We ran DD-r2SCAN on a rhenium dopant on an aluminum site in AlN (net spin 0 μB at charge 0 and 1 μB at charge -1, in a metastable form at charge -1) (remark: such barriers missed their lab check, and real ones can be far lower) and found that its classical barrier to electron trapping by the defect in charge state 0, from configuration-coordinate curves is 0.27 eV and its activation barrier for capture of an electron at charge 0, Marcus model is 0.19 eV. We ran r2SCAN on O diffusion along the bcc Ta Σ5[001](310) STGB (remark: this method missed its lab check) and found that its migration activation energy E$_{m}$ of the O interstitial along [001] is 1.26 eV and its migration activation energy E$_{m}$ of the O interstitial along [1$\bar{3}$0] is 1.26 eV. When V_Al near the SiO$_{2}$/Al$_{0.25}$Ga$_{0.75}$N interface on the polar faces of Al$_{0.25}$Ga$_{0.75}$N (3.9 Å into the Al0.25Ga0.75N from interface 2, the N face, (000-1), of Al0.25Ga0.75N against SiO2, at a site bonded to 4 N) is calculated with HISS (remark: one site in one model; a metastable level in HSE06; the defect moves or rebonds away from this site; not converged with the cell's size; a broken-symmetry spin state; the same calculation in HSE06 missed its lab check), the defect transition level (+2/+1) above E$_{V}$ of Al$_{0.25}$Ga$_{0.75}$N is 0.95 eV. We ran RPBE//rev-vdW-DF2 on the SiI$_{3}$-elimination step cyclo[C(CH$_{2}$CH$_{3}$)(SiI$_{3}$)CHCHCHCH]* → (EtCp)* + SiI$_{3}$* on a Ni/Si-terminated NiSi(010) slab (cell axes ordered b < a < c) (remark: not checked against measurements; an adsorbate has partly split; may include a sideways shift of the top layer, which this method favours) and found that its ΔE of reaction with adsorbates at infinite separation is -0.92 eV. When the etch step *OH + *OH → *O + H2O(g) (H2O forming from OH and a neighbouring OH; once the site has reacted with 2 HF) on unmodified (001) face of monoclinic-phase WO$_{3}$ (1.08 nm² cell) is calculated with RPBE//r2SCAN+rVV10 (remark: not checked against measurements; other bonds change too; the initial surface may have a lower form), the reaction energy with products at infinite separation, best site found is -0.28 eV. We ran PBEsol on in-plane Mg diffusion along the coincidence interface between Cu(111) and Si-terminated 3C-SiC(111) (matched at 13:9 surface cells, rotated by 13.9°, SiC strained by -1.4% and -1.4%) (remark: the same calculation in r2SCAN missed its lab check; an idealized interface) and found that its migration energy of the Mg–vacancy pair on Cu sites along [$\bar{1}$01] is 1.00 eV and its migration energy of the Mg–vacancy pair on Cu sites along [1$\bar{2}$1] is 1.00 eV. We ran rev-vdW-DF2 on isolated N adatom on an unsupported 1T-PtS$_{2}$ monolayer and found that its stable defect charge q (E$_{F}$ = midgap) is 0.00 e. We ran DD-r2SCAN on a nitrogen dopant on an oxygen site in hexagonal La$_{2}$O$_{3}$ (space group P$\bar{3}$m1) (net spin 0 μB at charge +7 and 1 μB at charge +6, in a metastable form at charge +6) (remark: it has rearranged away from the named sites; one charge is never the lowest (negative U); an unsure charge correction) and found that its (+6/+7) CTL above the VBM is 4.09 eV and its (+6/+7) CTL below the CBM is 1.94 eV.